Relaxed structures from a DFT study of these cases:
- C on O's site with added H near the interface of amorphous HfO2 on amorphous InGaZnO4
- C on O's site near the interface of amorphous HfO2 on amorphous InGaZnO4

They can include metastable forms and reference structures, such as a clean host or a free molecule. Learned potentials proposed many of the starting structures, and made any amorphous part.

A periodic cell (CGa20HHf40In20O159Zn20, charge +3), relaxed in r2SCAN:
261
Lattice="11 0 0 0 11 0 0 0 26.3517" pbc="T T T"
O 7.973 1.117 0.067
O 6.079 8.479 0.116
In 1.732 9.392 0.297
O 4.45 5.793 0.383
O 5.238 0.193 0.523
Ga 0.838 4.386 0.749
O 3.462 8.342 0.659
O 10.348 5.615 0.792
Zn 5.222 2.131 1.033
In 9.641 2.12 0.963
O 0.212 7.97 1.188
O 7.675 9.833 1.531
O 7.213 5.477 1.559
Zn 6.944 7.507 1.584
In 4.898 9.621 1.83
In 1.906 1.118 1.939
In 9.706 9.504 1.924
O 0.759 10.326 1.938
O 0.711 2.868 1.999
O 1.827 5.422 2.034
Zn 7.272 0.643 2.072
Ga 9.016 5.537 2.148
In 3.636 6.657 2.097
O 3.652 2.284 2.259
O 8.729 7.445 2.347
O 6.584 2.451 2.428
O 9.231 3.72 2.604
Ga 0.694 6.859 2.603
O 9.228 0.937 2.743
Zn 6.205 4.285 2.713
O 5.319 7.773 2.788
O 3.266 10.573 2.788
Zn 3.013 3.925 2.982
O 2.074 7.887 3.206
O 4.621 5.027 3.433
O 5.872 10.881 3.428
O 10.455 5.956 3.65
Ga 1.787 9.708 3.594
Zn 4.306 1.058 3.708
Zn 8.193 2.491 3.804
In 0.078 3.869 3.809
O 10.194 9.23 3.995
O 1.233 0.622 4.142
In 8.963 7.536 4.546
In 10.182 0.309 4.606
O 1.973 3.987 4.631
O 7.559 5.822 4.575
In 5.64 6.867 4.667
Ga 6.773 10.208 4.86
O 7.071 8.447 5.031
O 10.135 2.596 5.153
O 6.949 3.04 5.178
O 3.59 6.578 5.165
O 8.177 0.388 5.314
O 3.748 1.896 5.429
O 2.353 9.545 5.403
In 3.567 4.545 5.803
Zn 5.524 2.023 6
Ga 7.221 4.653 5.96
In 2.055 0.621 6.104
Ga 2.924 7.956 6.105
O 5.876 10.96 6.335
O 5.533 5.29 6.457
O 9.718 7.471 6.53
O 10.998 10.646 6.503
Zn 0.213 8.73 6.775
Ga 10.552 3.004 6.895
O 4.601 8.307 6.935
Ga 7.753 0.836 7.067
O 1.615 7.422 7.257
O 0.034 4.714 7.354
O 8.286 4.777 7.471
Ga 4.768 10.025 7.456
O 0.956 1.896 7.55
Ga 9.69 5.998 7.576
O 6.484 2.101 7.721
O 9.166 2.065 7.76
Zn 5.404 6.74 7.791
O 3.135 10.827 7.83
O 3.128 4.285 7.909
Zn 1.647 5.67 8.067
O 8.44 10.522 8.167
In 10.414 0.35 8.414
O 7.052 7.141 8.734
Zn 2.073 2.794 8.801
O 0.565 9.488 8.864
In 7.762 3.288 8.969
O 5.714 10.376 9.043
Zn 5.431 1.351 9.193
In 7.665 8.988 9.231
O 10.174 6.569 9.333
Ga 2.29 10.046 9.3
O 4.464 6.23 9.471
Ga 4.275 4.327 9.642
O 3.918 2.403 9.656
O 3.593 8.838 9.872
O 1.97 5.819 9.971
Ga 10.911 8.192 10.035
O 6.158 4.338 10.065
O 10.085 0.88 10.37
O 6.878 1.751 10.423
O 2.12 0.241 10.644
O 1.328 3.062 10.621
O 8.886 3.813 10.635
In 6.295 6.476 10.637
Ga 3.089 7.164 10.586
O 9.291 8.892 10.578
Ga 5.007 9.714 10.642
Ga 9.496 5.554 10.748
O 1.412 8.12 11.139
O 6.439 8.676 11.125
In 8.325 0.638 11.349
Ga 1.618 4.733 11.43
In 2.873 2.007 11.546
Zn 0.445 0.196 11.578
O 3.628 4.148 11.599
O 8.144 6.387 11.642
Zn 6.73 3.367 11.809
H 4.988 1.254 11.875
O 10.827 5.061 11.89
C 5.104 0.154 12.044
O 4.529 7.013 12.001
In 9.92 3.132 12.469
In 8.837 8.411 12.613
O 10.872 9.715 12.69
O 2.155 5.981 12.841
O 7.896 2.147 12.887
Ga 4.047 5.439 12.928
O 10.77 1.36 13.049
Ga 1.036 8.317 12.959
O 8.154 10.452 12.986
O 6.011 4.647 13.138
O 5.627 10.838 13.106
O 10.562 7.266 13.341
Zn 5.746 8.192 13.255
O 2.727 0.975 13.373
O 1.065 3.636 13.584
Zn 7.747 5.752 13.681
O 7.42 7.628 13.893
O 9.308 4.534 13.957
Zn 9.991 10.744 14.028
Hf 0.337 5.555 14.054
O 2.196 8.654 14.332
Zn 3.343 10.29 14.352
Hf 7.185 0.969 14.567
Hf 1.28 1.901 14.564
O 5.449 2.243 14.807
O 4.293 5.664 14.789
O 4.746 8.722 14.824
Hf 5.619 4.191 15.279
O 0.417 0.156 15.481
O 8.625 10.789 15.46
O 10.593 2.552 15.629
O 1.718 6.044 15.56
Hf 3.33 7.336 15.59
O 8.05 2.334 15.788
O 10.231 5.907 15.797
O 5.894 10.981 15.832
O 7.256 5.161 15.855
O 2.55 2.569 15.956
Hf 9.272 4.093 16.039
O 3.136 10.859 16.169
Hf 9.659 1.06 16.601
Hf 4.48 1.43 16.554
Hf 5.839 9.162 16.725
Hf 1.204 9.888 16.916
O 4.779 3.635 16.982
O 7.465 8.101 17.021
O 10.678 8.3 17.093
O 4.606 7.615 17.196
O 2.189 8.056 17.164
Hf 0.566 6.429 17.27
O 0.204 4.236 17.373
Hf 2.098 3.48 17.713
O 8.754 4.692 17.87
Hf 7.341 6.062 17.858
O 10.539 10.707 17.89
O 5.858 1.415 18.063
Hf 9.077 8.894 18.201
O 9.427 2.071 18.314
O 3.477 2.087 18.396
O 2.249 5.391 18.424
O 2.208 10.389 18.497
O 8.036 10.608 18.512
O 5.232 9.767 18.575
O 6.066 5.086 18.867
O 1.087 2.35 19.003
Hf 3.467 8.548 18.968
Hf 5.344 3.198 19.085
Hf 10.242 3.807 19.23
O 10.777 6.093 19.22
O 8.376 7.216 19.172
Hf 9.745 0.541 19.739
O 1.567 8.032 19.718
Hf 6.378 0.281 19.787
Hf 2.64 0.887 19.86
O 9.968 9.235 19.998
O 6.941 2.526 20.16
O 3.927 7.013 20.181
Hf 1.63 6.043 20.304
O 8.802 4.727 20.366
O 4.669 1.302 20.477
O 3.258 9.926 20.623
O 0.624 0.283 20.697
O 4.361 3.931 20.722
O 9.832 2.333 20.778
O 0.613 4.266 20.802
Hf 9.399 6.57 20.885
O 8.162 0.244 20.975
Hf 0.728 9.249 21.151
O 2.41 2.104 21.518
O 6.067 9.899 21.451
Hf 7.736 3.597 21.682
Hf 4.586 5.754 21.723
O 0.206 7.124 21.72
O 8.107 7.82 21.832
Hf 0.509 2.453 21.909
O 6.563 5.304 22.029
O 2.512 5.934 22.111
Hf 4.278 2.425 22.348
Hf 4.241 9.436 22.366
Hf 7.994 9.763 22.382
O 2.14 8.793 22.617
O 10.164 9.589 22.613
O 8.959 5.504 22.757
O 4.143 0.361 22.919
O 6.312 2.55 22.896
O 5.034 7.493 22.918
O 8.911 2.858 23.218
O 4.194 4.339 23.223
O 0.64 0.916 23.486
Hf 7.313 6.735 23.454
Hf 1.556 7.056 23.476
O 0.543 3.516 23.592
O 8.573 0.117 24.022
O 7.236 8.784 24.063
O 3.336 2.22 24.372
Hf 9.749 4.454 24.353
Hf 10.473 10.485 24.418
Hf 7.482 2.002 24.517
O 4.041 9.39 24.549
O 6.191 0.391 24.61
O 0.118 6.096 24.564
O 2.988 6.442 24.72
O 5.913 5.959 24.763
O 0.662 8.699 24.937
Hf 4.202 0.37 24.977
Hf 1.256 2.112 25.036
O 8.554 6.43 25.117
Hf 3.962 4.409 25.205
Hf 4.63 7.515 25.279
O 8.197 3.704 25.469
O 5.521 3.209 25.817
Hf 7.336 10.065 25.781
O 10.729 3.329 25.937
Hf 10.186 7.319 25.855
O 9.328 9.276 25.901
O 10.888 0.795 25.984
O 2.247 3.775 26.066
Zn 6.796 4.861 26.133
O 2.44 0.458 26.182

A periodic cell (CGa20HHf40In20O159Zn20, charge -1), relaxed in r2SCAN:
261
Lattice="11 0 0 0 11 0 0 0 26.3517" pbc="T T T"
O 7.882 1.046 0.036
O 6.061 8.393 0.097
In 1.738 9.307 0.236
O 5.186 0.082 0.442
O 4.388 5.704 0.417
Ga 0.868 4.341 0.72
O 3.451 8.255 0.656
In 9.533 2.174 0.889
O 10.365 5.588 0.86
Zn 5.236 2.027 0.993
O 0.236 7.948 1.113
O 7.629 9.787 1.52
Zn 6.988 7.509 1.603
O 7.19 5.439 1.695
In 4.85 9.563 1.806
O 0.746 10.293 1.829
In 1.875 1.046 1.899
In 9.701 9.568 1.859
O 0.75 2.846 1.977
O 1.848 5.37 1.979
Zn 7.277 0.608 2.05
O 3.658 2.151 2.177
Ga 9.007 5.526 2.232
In 3.664 6.582 2.213
O 6.654 2.437 2.301
O 8.806 7.475 2.282
Ga 0.681 6.781 2.485
O 9.275 0.854 2.621
O 9.245 3.675 2.635
O 5.371 7.755 2.787
O 3.204 10.439 2.802
Zn 2.964 3.767 2.913
Zn 6.221 4.208 2.93
O 2.017 7.834 3.131
O 4.517 4.883 3.437
O 5.846 10.872 3.363
O 10.472 5.947 3.634
Ga 1.626 9.619 3.58
Zn 4.213 0.924 3.698
Zn 8.179 2.449 3.817
In 0.112 3.853 3.804
O 10.359 9.296 3.919
O 1.244 0.617 4.074
O 7.686 6.007 4.524
In 9.142 7.616 4.525
In 10.215 0.385 4.586
O 2.005 3.996 4.593
In 5.8 7.189 4.766
Ga 6.855 10.394 4.797
O 6.793 3.312 4.948
O 3.681 6.783 4.961
O 7.308 8.671 4.974
O 8.182 0.703 5.18
O 10.216 2.627 5.207
O 3.74 1.733 5.373
O 2.081 9.431 5.439
In 3.682 4.762 5.579
Ga 7.3 4.817 5.881
Zn 5.461 2.203 5.951
In 2.015 0.659 6.091
Ga 2.994 7.984 6.117
O 5.984 0.12 6.274
O 5.665 5.589 6.324
O 9.915 7.55 6.497
O 10.98 10.769 6.497
O 4.77 8.447 6.714
Zn 0.405 8.82 6.769
Ga 7.79 1.002 7.033
Ga 10.645 3.07 6.957
O 0.1 4.788 7.399
O 8.376 4.854 7.379
O 1.839 7.444 7.426
Ga 4.86 10.158 7.354
O 6.508 2.301 7.611
O 3.304 4.498 7.633
Ga 9.767 6.099 7.579
O 1.013 1.945 7.651
Zn 5.557 6.929 7.743
O 3.152 10.752 7.696
O 9.201 2.173 7.789
O 8.486 10.612 8.033
Zn 1.753 5.61 8.087
In 10.432 0.418 8.465
O 7.264 7.173 8.633
O 0.61 9.535 8.828
In 7.786 3.459 8.949
O 5.754 10.524 8.937
Zn 5.459 1.515 9.128
In 7.761 9.073 9.147
Zn 2.03 2.222 9.24
Ga 2.38 10.006 9.234
Ga 4.174 4.527 9.325
O 4.55 6.444 9.329
O 10.315 6.646 9.33
O 3.954 2.629 9.602
O 3.659 8.89 9.957
O 6.082 4.456 10.056
Ga 10.97 8.298 10.06
O 2.428 5.379 10.161
O 2.202 0.437 10.314
O 6.954 1.896 10.322
O 10.112 0.971 10.44
O 9.023 3.938 10.577
In 6.387 6.552 10.553
Ga 3.171 7.138 10.565
O 9.348 8.999 10.591
Ga 5.137 9.849 10.585
Ga 9.67 5.66 10.77
O 6.547 8.689 10.931
O 1.433 2.69 11.045
O 1.449 7.926 11.111
In 8.284 0.614 11.287
Zn 0.691 0.678 11.617
O 8.232 6.412 11.63
In 3.53 1.747 11.674
Zn 6.619 3.318 11.734
Ga 1.736 4.365 11.692
O 0.013 5.178 11.927
O 4.531 6.909 11.988
C 4.97 0.073 12.071
O 3.562 3.943 12.16
H 5.939 0.503 12.353
In 9.742 3.226 12.465
In 8.63 8.441 12.533
O 0.273 9.986 12.586
O 7.837 2.152 12.865
Ga 4.45 5.313 12.916
Ga 1.034 8.365 12.991
O 8.165 10.505 13.03
O 4.569 10.097 13.055
O 6.176 4.59 13.168
O 2.438 0.988 13.336
O 10.696 1.613 13.268
O 10.4 7.49 13.384
Zn 5.498 8.402 13.378
O 2.006 6.743 13.499
O 1.239 3.97 13.634
Zn 7.743 5.843 13.718
O 7.177 7.678 13.763
Zn 10.173 10.755 13.913
O 9.366 4.625 14.005
Hf 0.224 5.729 14.141
Zn 3.118 10.428 14.289
Hf 1.361 2.171 14.489
Hf 7.396 0.991 14.634
O 1.856 8.917 14.749
O 4.242 5.543 14.76
O 5.623 2.282 15.053
O 4.669 8.294 15.192
Hf 2.982 7.157 15.295
Hf 5.67 4.261 15.387
O 8.926 10.901 15.427
O 0.645 0.349 15.579
O 8.386 2.389 15.716
O 7.324 5.265 15.699
O 6.077 10.876 15.754
O 2.838 2.617 15.869
O 0.022 2.837 15.942
O 1.634 5.673 15.856
O 10.186 6.037 15.92
Hf 9.18 4.29 16.201
O 3.354 10.749 16.186
Hf 4.513 1.31 16.547
Hf 9.967 1.175 16.584
Hf 5.768 9.069 16.729
Hf 1.249 9.764 16.761
O 7.463 8.116 16.912
O 2.362 7.891 17.144
O 10.762 8.282 17.139
O 5.366 4.262 17.32
Hf 1.752 3.378 17.499
Hf 0.578 6.437 17.459
O 10.873 4.366 17.664
O 5.024 7.406 17.819
O 10.443 10.624 17.848
O 8.287 4.638 17.96
O 5.835 1.484 18.054
Hf 6.721 6.126 18.105
Hf 8.996 8.788 18.137
O 9.308 2.013 18.311
O 3.454 2.307 18.288
O 2.179 10.267 18.403
O 5.092 9.913 18.529
O 2.102 5.168 18.567
O 7.943 10.444 18.589
O 1.008 2 18.667
Hf 3.516 8.518 19.012
Hf 5.212 3.239 19.159
O 8.087 7.199 19.167
Hf 9.808 3.812 19.31
O 10.567 6.139 19.323
Hf 9.633 0.459 19.658
Hf 2.54 0.863 19.695
O 5.81 5.321 19.66
O 1.638 7.784 19.692
Hf 6.287 0.256 19.761
O 9.946 8.92 19.977
O 6.833 2.524 20.17
O 4.544 1.283 20.381
Hf 1.37 5.784 20.387
O 8.602 4.806 20.527
O 0.476 0.189 20.622
O 4.252 7.602 20.634
O 2.992 9.941 20.619
O 0.411 4.048 20.723
O 9.653 2.244 20.781
O 4.151 3.844 20.787
O 8.086 0.196 20.948
Hf 9.242 6.713 20.898
Hf 0.761 9.138 21.044
O 2.253 2.01 21.389
O 5.972 9.922 21.442
Hf 4.666 5.732 21.58
Hf 7.548 3.541 21.745
O 0.144 7.029 21.755
O 7.886 7.831 21.849
Hf 0.361 2.254 21.88
O 2.543 5.949 21.986
Hf 4.119 2.344 22.321
O 6.505 5.204 22.261
Hf 4.168 9.231 22.252
Hf 7.89 9.781 22.399
O 2.063 8.699 22.593
O 10.07 9.549 22.56
O 4.019 0.228 22.833
O 6.153 2.43 22.867
O 8.947 5.63 22.85
O 5.079 7.381 23.073
O 4.143 4.297 23.204
O 8.704 2.896 23.284
O 0.597 0.82 23.441
O 0.399 3.408 23.517
Hf 1.52 6.975 23.459
Hf 7.246 6.715 23.551
O 8.514 0.101 24.006
O 7.247 8.753 24.109
O 3.257 2.124 24.288
Hf 9.674 4.434 24.367
Hf 10.396 10.416 24.375
O 6.119 0.303 24.542
O 3.96 9.264 24.497
Hf 7.289 2.004 24.589
O 0.087 6.026 24.595
O 2.946 6.343 24.695
Hf 4.119 0.241 24.863
O 5.895 5.832 24.87
O 0.611 8.625 24.88
Hf 1.193 2.062 24.997
Hf 3.992 4.345 25.172
O 8.488 6.341 25.246
Hf 4.584 7.413 25.311
O 8.223 3.612 25.632
O 5.561 3.052 25.706
Hf 7.266 10.023 25.78
O 10.786 0.805 25.907
O 10.739 3.339 25.914
Hf 10.151 7.272 25.875
O 9.299 9.245 25.897
O 2.249 3.693 25.997
O 2.373 0.383 26.092
Zn 6.834 4.838 26.259

A periodic cell (CGa20HHf40In20O159Zn20, charge -1), relaxed in r2SCAN:
261
Lattice="11 0 0 0 11 0 0 0 26.3517" pbc="T T T"
O 7.831 1.055 0.055
O 6.019 8.413 0.116
In 1.697 9.336 0.235
O 4.355 5.724 0.43
O 5.147 0.106 0.457
Ga 0.847 4.363 0.72
O 3.411 8.286 0.666
In 9.476 2.2 0.877
O 10.346 5.617 0.89
Zn 5.202 2.043 0.996
O 0.195 7.984 1.124
O 7.595 9.803 1.541
Zn 6.963 7.536 1.608
O 7.159 5.46 1.713
In 4.818 9.592 1.817
O 0.719 10.325 1.848
In 1.851 1.072 1.907
In 9.672 9.603 1.863
O 0.748 2.885 1.999
O 1.826 5.407 1.971
Zn 7.234 0.621 2.07
O 3.634 2.175 2.199
In 3.625 6.629 2.198
O 6.613 2.46 2.316
Ga 8.975 5.548 2.258
O 8.777 7.498 2.305
Ga 0.642 6.803 2.482
O 9.236 0.896 2.646
O 9.213 3.697 2.659
O 5.339 7.782 2.79
O 3.175 10.468 2.823
Zn 2.927 3.805 2.884
Zn 6.178 4.232 2.942
O 1.97 7.862 3.146
O 5.818 10.899 3.412
O 4.477 4.93 3.457
O 10.447 5.966 3.647
Ga 1.596 9.651 3.6
Zn 4.179 0.949 3.725
Zn 8.133 2.461 3.821
In 0.085 3.875 3.813
O 10.322 9.344 3.93
O 1.218 0.643 4.115
O 7.668 6.041 4.517
In 9.119 7.654 4.526
In 10.189 0.419 4.628
O 1.985 4.044 4.571
In 5.783 7.234 4.759
Ga 6.808 10.428 4.864
O 6.748 3.346 4.95
O 3.668 6.891 4.99
O 7.283 8.704 4.98
O 8.154 0.73 5.217
O 10.222 2.649 5.226
O 3.721 1.748 5.403
In 3.63 4.867 5.54
O 2.06 9.486 5.462
Ga 7.272 4.851 5.875
Zn 5.43 2.203 6.011
In 2 0.659 6.146
Ga 3.003 8.078 6.182
O 5.644 5.644 6.295
O 5.972 0.137 6.359
O 9.938 7.581 6.461
O 10.939 10.798 6.555
O 4.763 8.552 6.739
Zn 0.389 8.874 6.812
Ga 10.655 3.082 6.981
Ga 7.775 1.039 7.081
O 0.119 4.814 7.348
O 8.389 4.923 7.333
O 1.809 7.505 7.443
O 3.262 4.512 7.54
Ga 9.803 6.134 7.544
Ga 4.888 10.205 7.539
O 6.517 2.356 7.599
O 1.005 1.949 7.685
Zn 5.565 7.006 7.705
O 9.211 2.192 7.785
O 3.143 10.774 7.757
Zn 1.744 5.659 8.117
O 8.455 10.627 8.062
In 10.361 0.464 8.557
O 7.223 7.321 8.614
O 0.641 9.667 8.935
In 7.801 3.579 8.951
O 5.753 10.574 9.109
Zn 5.574 1.562 9.237
Ga 4.205 4.571 9.186
O 4.445 6.546 9.181
Zn 2.032 2.298 9.27
O 10.361 6.708 9.263
In 7.595 9.21 9.262
Ga 2.438 10.071 9.346
O 3.96 2.65 9.529
O 6.052 4.594 9.701
O 2.455 5.34 10.067
Ga 10.956 8.353 10.073
O 3.721 8.987 10.056
O 7.159 2.082 10.238
O 2.279 0.549 10.41
O 9.289 3.967 10.352
In 6.358 6.56 10.473
Ga 3.2 7.166 10.507
O 9.921 0.871 10.572
O 9.302 8.955 10.601
Ga 9.759 5.684 10.708
O 1.014 2.785 10.88
O 1.466 7.876 11.034
O 6.535 8.7 11.056
Ga 5.025 9.849 11.221
In 7.997 0.505 11.405
O 8.233 6.324 11.503
Zn 0.658 0.619 11.551
In 3.721 1.679 11.634
Ga 1.717 4.33 11.562
O 4.576 6.631 11.816
O 0.119 5.305 11.86
C 5.644 0.635 11.961
O 3.489 3.778 12.028
Zn 6.428 2.676 12.058
In 9.942 3.034 12.166
In 8.597 8.319 12.553
O 0.475 9.944 12.553
Ga 4.455 5.092 12.792
O 4.182 9.229 12.798
O 8.121 2.049 12.942
H 5.485 0.365 13.019
Ga 1.123 8.292 12.95
O 6.137 4.313 13.053
O 10.93 1.531 13.24
O 8.349 10.366 13.153
O 10.44 7.467 13.322
O 2.813 0.948 13.376
Zn 7.781 5.539 13.449
O 1.325 3.914 13.514
O 2.043 6.696 13.472
Zn 5.469 8.018 13.455
O 7.182 7.376 13.704
O 9.48 4.476 13.823
Zn 10.327 10.682 13.863
Hf 0.248 5.636 14.02
Zn 3.302 10.214 14.201
Hf 1.562 2.122 14.394
O 4.247 5.45 14.61
Hf 7.685 0.895 14.71
O 1.863 8.825 14.818
O 5.839 2.224 15.1
Hf 2.975 7.051 15.289
O 4.725 8.068 15.312
Hf 5.647 4.194 15.359
O 7.362 5.079 15.463
O 9.271 10.904 15.481
O 0.925 0.325 15.644
O 8.658 2.325 15.78
O 3.072 2.634 15.797
O 10.232 5.984 15.799
O 6.369 10.799 15.778
O 0.324 2.837 15.873
O 1.688 5.525 15.859
Hf 9.151 4.294 16.095
O 3.796 10.567 16.079
Hf 4.635 1.286 16.502
Hf 10.279 1.231 16.671
Hf 5.692 9.115 16.731
Hf 1.191 9.624 16.749
O 7.391 8.095 16.957
O 10.693 8.198 17.135
O 2.308 7.779 17.156
O 5.421 4.336 17.317
Hf 1.821 3.388 17.369
Hf 0.54 6.349 17.397
O 10.841 4.3 17.615
O 8.27 4.702 17.87
O 4.978 7.42 17.925
O 10.466 10.562 17.895
O 5.864 1.488 18.063
Hf 8.953 8.775 18.135
Hf 6.651 6.171 18.156
O 9.344 1.988 18.34
O 3.474 2.327 18.262
O 2.271 10.232 18.281
O 1.036 1.869 18.385
O 2.068 5.147 18.548
O 5.09 9.911 18.592
O 7.931 10.433 18.634
Hf 3.487 8.495 19.013
Hf 5.199 3.252 19.147
O 8.045 7.215 19.203
Hf 9.747 3.836 19.267
O 10.542 6.107 19.293
Hf 2.514 0.845 19.608
Hf 9.571 0.453 19.662
O 5.762 5.347 19.705
O 1.614 7.787 19.717
Hf 6.251 0.24 19.775
O 9.919 8.851 20
O 6.81 2.559 20.175
O 4.518 1.28 20.363
Hf 1.335 5.765 20.351
O 8.554 4.831 20.503
O 0.441 0.199 20.575
O 2.918 9.955 20.607
O 0.391 4.007 20.654
O 4.205 7.622 20.685
O 9.602 2.26 20.801
O 4.126 3.84 20.779
Hf 9.219 6.738 20.881
O 8.04 0.203 20.984
Hf 0.733 9.14 21.039
O 2.217 2.002 21.313
O 5.934 9.915 21.476
Hf 4.629 5.728 21.588
Hf 7.537 3.557 21.75
O 0.113 7.006 21.756
Hf 0.332 2.25 21.851
O 7.866 7.83 21.879
O 2.498 5.922 21.974
Hf 4.12 9.228 22.247
Hf 4.078 2.336 22.29
O 6.468 5.206 22.28
Hf 7.845 9.784 22.42
O 2.023 8.689 22.601
O 10.034 9.564 22.567
O 3.972 0.234 22.827
O 6.114 2.434 22.864
O 8.907 5.603 22.855
O 5.046 7.389 23.1
O 4.105 4.294 23.201
O 8.654 2.896 23.317
O 0.567 0.824 23.439
Hf 1.487 6.955 23.435
O 0.355 3.409 23.503
Hf 7.214 6.713 23.554
O 8.47 0.098 24.033
O 7.211 8.75 24.136
O 3.207 2.128 24.272
Hf 9.64 4.435 24.369
Hf 10.362 10.427 24.373
O 3.914 9.277 24.505
O 6.076 0.306 24.551
Hf 7.233 2.017 24.594
O 0.057 6.032 24.606
O 2.919 6.346 24.695
Hf 4.077 0.255 24.853
O 5.86 5.834 24.885
O 0.57 8.642 24.891
Hf 1.157 2.079 24.986
Hf 3.965 4.361 25.164
O 8.461 6.342 25.258
Hf 4.55 7.428 25.307
O 5.525 3.058 25.707
O 8.2 3.61 25.669
Hf 7.234 10.034 25.789
O 10.747 0.829 25.911
O 10.718 3.362 25.927
Hf 10.123 7.286 25.88
O 9.264 9.26 25.921
O 2.227 3.701 26.003
O 2.34 0.405 26.106
Zn 6.822 4.863 26.267
